When YAsTe (Pnma) is calculated with r2SCAN+rVV10, the mean force-constant self-term for Y is 116 N/m, the mean force-constant self-term for As is 108 N/m and the mean force-constant self-term for Te is 103 N/m. When alpha-BaCu2Se2 is calculated with r²SCAN, the mean force-constant self-term for Ba is 72 N/m, the mean force-constant self-term for Cu is 44 N/m and the mean force-constant self-term for Se is 100 N/m. We ran r²SCAN on Ba2Cd(BO3)2 (No. 12) and found that its mean force-constant self-term for Ba is 107 N/m, its mean force-constant self-term for Cd is 141 N/m, its mean force-constant self-term for B is 582 N/m and its mean force-constant self-term for O is 273 N/m. When Ba4CaF10 (No. 87) is calculated with r²SCAN, the mean force-constant self-term for Ba is 123 N/m, the mean force-constant self-term for Ca is 90 N/m and the mean force-constant self-term for F is 61 N/m.